Calculated properties

## Cr₂TaNbC₄ [P2/m]
GGA-PBEsol results
longitudinal wave velocity of the polycrystalline aggregate: 7.677 km s⁻¹
polycrystalline transverse sound velocity: 4.501 km s⁻¹
elastic-constant Debye temperature T_D: 695.7 K

## TiWMoCo₅ [Amm2]
GGA-PBEsol results
longitudinal wave velocity of the polycrystalline aggregate: 5.782 km s⁻¹
polycrystalline transverse sound velocity: 2.694 km s⁻¹
elastic-constant Debye temperature T_D: 395.5 K

## SnZn₃ [Pm3̄m], constrained to the SnNi₃ lattice
SevenNet-0 (machine-learned potential) results
longitudinal wave velocity of the polycrystalline aggregate: 5.190 km s⁻¹
polycrystalline transverse sound velocity: 2.264 km s⁻¹
elastic-constant Debye temperature T_D: 324.2 K

## Ti₆Ga₂S [Fm3̄m]
MACE-MPA-0 (machine-learned potential) results
longitudinal wave velocity of the polycrystalline aggregate: 5.670 km s⁻¹
polycrystalline transverse sound velocity: 2.596 km s⁻¹
elastic-constant Debye temperature T_D: 338.8 K

## EuCoZn₃ [Pm3̄m]
SevenNet-l3i5 (machine-learned potential) results
longitudinal wave velocity of the polycrystalline aggregate: 3.651 km s⁻¹
polycrystalline transverse sound velocity: 1.879 km s⁻¹
elastic-constant Debye temperature T_D: 231.3 K

## CaAu₄Sn [F4̄3m]
PET-OMat-S (machine-learned potential) results
longitudinal wave velocity of the polycrystalline aggregate: 2.909 km s⁻¹
polycrystalline transverse sound velocity: 1.169 km s⁻¹
elastic-constant Debye temperature T_D: 142.1 K

## TiMnIrGe [F4̄3m]
LDA results
longitudinal wave velocity of the polycrystalline aggregate: 5.827 km s⁻¹
polycrystalline transverse sound velocity: 3.022 km s⁻¹
elastic-constant Debye temperature T_D: 430.6 K

## TiRuRhTl [F-43m]
PET-OMat-S (machine-learned potential) results
longitudinal wave velocity of the polycrystalline aggregate: 4.799 km s⁻¹
polycrystalline transverse sound velocity: 2.430 km s⁻¹
elastic-constant Debye temperature T_D: 320.4 K